Crystal  Space group  Case  Functional  Remark  Result
non-crystalline Y2O3 layer over a non-crystalline SiO2 underlayer  -  O atom (bonded to 2 Si at 1.60 Å with an angle of 138°; 6.1 Å into the amorphous SiO2 from the interface) in a stack  HSE06 ΔSCF  atoms' shifts narrowly missed their lab check; one small model of the interface; includes this model's interface dipole  O 1s core-level shift with respect to the mean binding energy in the a-Y2O3 interior 3.68 eV
IrAl  Pm-3m, No. 221  free-standing 1.06 nm thick (110) film, 5 atomic layers  PBEsol on rescaled r2SCAN geometries  -  g(EF), electronic density of states per atom at the Fermi level 0.392 states/(eV atom)
AsH3 adsorption on Ge(100)-2×1 with a single H on each atom of every dimer  -  coverage 0.78 per nm², intact  r2SCAN+rVV10  not checked against measurements  adsorption energy (negative if bound) -0.21 eV
dissociation of adsorbed Ti(N(CH3)2) into adsorbed Ti and adsorbed N(CH3)2 on N/Ti-terminated TiN(100)  -  -  r2SCAN+rVV10//rev-vdW-DF2  this method puts whole depositions too far uphill  energy of reaction with all species adsorbed separately 1.45 eV
α-cristobalite SiO2(101) with 4.9 single silanols per nm²  -  C atom (in C4H12NO3Si; bonded to 3 H and N; one of 2 alike) of the adsorbed product of the step O-SiMe2(NMe2)* + O3 → O-SiMe(NMe2)(CH2-OOOH)* (earlier: SiMe2(NMe2)2 binds at O-H and loses NMe2 as HNMe2), coverage 0.61 per nm²  HSE06 ΔSCF on r2SCAN+rVV10 geometries  its lab check passed, but had no case like this; the product may have lower forms  C 1s core-electron binding energy (CEBE) from the adsorbate-free substrate's vacuum level on a scale anchored to one measured line 291.21 eV
free-standing (010) slab of polar orthorhombic (Pca21) HfO2 with 6 cation layers  -  polar axis c, 2×1 cell, bare  one-shot HSE06 on r2SCAN+rVV10 orbitals and geometries  not checked against measurements  γ_surf (mean of both faces) 1.7 J/m^2; total energy relative to the bulk m-phase (P21/c) 541.7 meV per cation; energy of the uncleaved crystal above the bulk monoclinic phase (space group P21/c) 71.9 meV per cation
a-InGaZnO4 (cooling rate 3 K/ps)  -  O atom (bonded to 1 In and 2 Ga; 3.09 Å from the defect) at interstitial H (charge -1; as a hydroxyl; nearest metals Ga at 2.4 Å, Ga at 2.5 Å, Zn at 2.5 Å, Ga at 2.6 Å and In at 2.7 Å)  DFT (r2SCAN)  such values missed their lab check; a learned potential made the glass; metals trap two of the electrons, and in HSE06 such forms are almost never as stable as charge +1; includes a lasting rearrangement of the glass  nuclear quadrupole coupling constant C_Q of ¹⁷O 5.04 MHz; asymmetry ηQ of the quadrupole coupling tensor 0.39
CH3N(CH)NH2 adsorbed on the W(110) surface  -  -  RPBE//rev-vdW-DF2  the same calculation in rev-vdW-DF2 missed its lab check  E_form (ref. CH4(g), NH3(g), H2(g)) 3.06 eV